DFT results

We ran r2SCAN meta-GGA on the La-Ag-In compound LaAgIn3 (I4mm, #107) and found that its reflectance (450 nm) is 60 %, its reflectance (550 nm) is 59 %, its reflectance (633 nm) is 59 % and its reflectance (650 nm) is 60 %.
We ran r²SCAN+rVV10 on Ba2PtAgN (P4/mmm) and found that its states at Fermi level with spin-orbit coupling is 0.38 per eV per atom.
We ran r2SCAN meta-GGA on LaMgAl3 (I-4m2) and found that its mean Bader basin volume (La) is 25.1 Å³, its mean Bader basin volume (Mg) is 7.0 Å³ and its mean Bader basin volume (Al) is 26.7 Å³.
When Li4GaAl3O8 (lithium gallium aluminum oxide) (R-3m, #166) is calculated with r2SCAN meta-GGA, the nearest neighbours (Al–O) is 1.91 Å, the nearest neighbours (Ga–O) is 1.97 Å and the nearest neighbours (Li–O) is 2.08 Å.